First-principles data

| formula | space group | case | theory | γ_surf [J/m²] |
|---|---|---|---|---|
| Y2Pt4InAl | P-3m1 | (10-10) slab, 7.7-Å-thick slab | PBEsol | 1.8 |